Computed values

Calculations on Li3FeN2 (Ibam) (under an applied pressure of 4 GPa) with PBEsol yield a DOS near EF (about ±0.4 eV) of 0.397 states/eV per atom, a near-EF spin polarization of -22.08 % and a largest local spin magnetic moment μ_spin of 0.393 Bohr magnetons.
Calculations on GeSi5C5Sn (Cm) with PBEsol yield a DOS near EF (about ±0.4 eV) of 0.103 states/eV per atom.
Calculations on Pt2HgSe3 (P-3m1) with PBEsol yield a DOS near EF (about ±0.4 eV) of 0.179 states/eV per atom.
Calculations on SiC (P3m1) with PBE yield a DOS near EF (about ±0.4 eV) of 0.085 states/eV per atom.